Calculated properties

PET-OMat-S (machine-learned potential) predicts that ordered Nb0.8Ta0.2W [P4/mmm, #123] (remark: without LO-TO splitting) has a highest-frequency Γ mode without LO–TO splitting of 245 cm^-1.